Computed values

| crystal | symmetry | system | theory | remark | result |
|---|---|---|---|---|---|
| K2LiP | R3m | - | hybrid DFT (HSE06) | - | calculated bandgap 0.5 eV |
| Ba3Ca3Bi2SbH3 | R32 | at 8 GPa | hybrid DFT (HSE06) | - | lattice parameter along the a axis 8.674 Å; c lattice constant 13.52 Å; crystal density 6.080 g/cm^3; avg. NN distance r_NN 2.568 Å; shortest Sb–neighbor distance in the first coordination shell 2.870 Å; maximum first-shell Sb–neighbour separation r_max 2.870 Å |
| HfZrTa2Ge2 | I4mm | - | DFT-PBEsol | - | density of electronic states g(E) within roughly 0.2 eV on either side of the Fermi level 0.459 states/eV per atom |
| Cd2MgZnS2Se2 | Pm | - | DFT (r2SCAN) | - | conduction-band effective mass 0.17 mₑ |
| Ba2Cd3Ag | R-3m | cell parameters taken from Ba2Mg3Ag | TPSS | - | calculated bandgap 0.0 eV |
| Al2In2PAsSb2 | Fmm2 | - | hybrid DFT (HSE06) | - | maximum first-shell P–neighbour separation r_max 2.585 Å |
| KNa4CuO2Se | P4/mmm | +1.5% uniaxial strain along [001] | MACE-MPA-0+D3(BJ) (machine-learned potential) | - | total energy per atom referenced to zero strain 0.944 meV atom⁻¹; axial stress under uniaxial loading (tensile positive) 0.943 GPa |
| Ti4SeS | P-6m2 | cell parameters taken from Hf4SeS | hybrid DFT (HSE06) | doubtful: the average over energy may be far from the value at the Fermi level itself, and can even change the other way | density of electronic states g(E) within roughly 0.2 eV on either side of the Fermi level 0.602 states/eV per atom |